First-principles data

monoclinic Al4N2PSb (Pm, #6) / SevenNet-0 (machine-learned potential) / bulk modulus 90 GPa
orthorhombic SnGe2SiO8 (Immm, #71) / DFT (r2SCAN) / volume 9.6 Å³/atom
monoclinic Ga2AlB3N2P4 (Cm, #8), +0.75% biaxial strain in the (001) plane / DFT (PBEsol) / energy relative to the unstrained cell 1.259 meV/atom / mean in-plane stress, positive in tension 2.037 GPa
AlLa2Y (P4mm) / hybrid DFT (HSE06) / theoretical band gap 0.00 eV
cubic Y6LuScO2 (Fm-3m, #225) / DFT (r2SCAN) / lowest optical phonon at the zone centre (negative if imaginary) 49.25 cm⁻¹
tetragonal CoPdCu2N (P4/mmm, #123), -3% biaxial strain in the (001) plane / AM05 / volume 10.5 Å³/atom
tetragonal LaFeGa5 (P4/mmm, #123), on the lattice of ScFeGa5 / PET-OMat-S (machine-learned potential) / lowest optical phonon at the zone centre (negative if imaginary) 79.38 cm⁻¹
rhombohedral AlCu3 (R-3m, #166) / hybrid DFT (HSE06) / theoretical band gap 0.00 eV